Calculated properties

D022 NbPd3 in I4/mmm, -0.5% biaxial strain in the (110) plane by r2SCAN+SOC => density of electronic states g(E) within roughly 0.2 eV on either side of the Fermi level 0.450 states/eV per atom, mean Fermi speed 4.745 10⁵ m/s, E(ε) − E(0) 0.908 meV atom⁻¹, average in-plane normal stress (+ tensile, − compressive) -1.935 GPa
Co₃PtN in Pm-3m by BEEF-vdW => density of electronic states g(E) within roughly 0.2 eV on either side of the Fermi level 1.063 states/eV per atom, spin polarisation of the electronic states near the Fermi level -74.40 %, maximum spin magnetic moment on a single atom 1.606 μB
Gd₂La₂ON₃ in Pm by LDA+U => density of electronic states g(E) within roughly 0.2 eV on either side of the Fermi level 0.184 states/eV per atom, spin polarisation of the electronic states near the Fermi level 3.57 %, maximum spin magnetic moment on a single atom 6.889 μB
Y₂Zn₃Al in Cm by HISS => density of electronic states g(E) within roughly 0.2 eV on either side of the Fermi level 0.396 states/eV per atom